LaAsS (Pnma), neutral lanthanum vacancy defect (v_La), 48-site supercell, all Δμ = 0 relative to the elemental phases
functional: hybrid DFT (HSE06)
remark: doubtful: it includes the strain energy of another functional's geometry
ΔEf: 8.29 eV

eldfellite (NaFeS2O8), neutral iron-on-sulfur antisite (Fe_S), supercell of 36 atoms
functional: DFT (LDA)
remark: not the ground state
total magnetization of the cell: 17 μ_B
highest spin magnetic moment among all atomic sites: 4.098 μ_B

CaY2Cu6 (P6/mmm)
functional: r2SCAN+SOC
DOS near EF (about ±0.2 eV): 0.520 states/eV per atom

VAl2Cl8 (C2/c), neutral aluminum vacancy defect (Va_Al), supercell of 44 atoms
functional: sX-LDA
remark: doubtful
computed largest eigenvalue gap in the neighborhood of the Fermi level: 2.282 eV

Cr (Im-3m), lutetium on a lattice site (Lu_Cr), 1 out of 32
functional: DFT (LDA)
DOS near EF (about ±0.4 eV): 0.728 states/eV per atom

GaAlInN3 (Cc)
functional: HLE16
conduction-band effective mass: 0.23 mₑ

B2 NiMn (Pm-3m), Co substituting for Ni, 1 in 16
functional: DFT (PBEsol)
cell parameter a: 2.868 Å
average bond length at the dopant site (8 nearest neighbors): 2.476 Å
relative change in mean atomic volume: -0.158 %

Ti5WCo4 (P4/mmm)
functional: EAM (force field)
bulk modulus: 143 GPa

VNiGa(11-20) surface (P-6m2), 8.1-Å-thick slab
functional: hybrid DFT (HSE06)
work function Φ: 4.65 eV

Cs2UO4 (I4/mmm), (100) surface, 4.4 Å film
functional: DFT (PBEsol)
E_vac − E_CBM: 1.85 eV

A15 V3Ir
functional: hybrid DFT (HSE06)
DOS near EF (about ±0.4 eV): 0.412 states/eV per atom

Ni2GaGe2(100) surface (Pmmn), 4.0-Å-thick slab
functional: hybrid DFT (HSE06)
remark: doubtful: it includes the strain energy of another functional's geometry
γ_surf: 1.04 J m-2

Ti3TaCoAl5 (P4mm)
functional: hybrid DFT (HSE06)
DOS near EF (about ±0.2 eV): 0.522 states/eV per atom

CdZn4Se4Te (Imm2), (010) surface, 8.2 Å film
functional: DFT (PBEsol)
ionization potential: 5.02 eV

Ru3CoNi2Al6 (Amm2), gold incorporated on the ruthenium sublattice (Au_Ru) (next to 8 Al, 2 Co, 1 Ni and 3 Ru), 1 out of 6
functional: DFT (r2SCAN)
energy of substitution: 0.86 eV

In2AlP2As (Cm), neutral indium-on-aluminum antisite (In_Al), 36-site supercell, all Δμ = 0 relative to the elemental phases
functional: DFT (r2SCAN)
ΔEf: 0.69 eV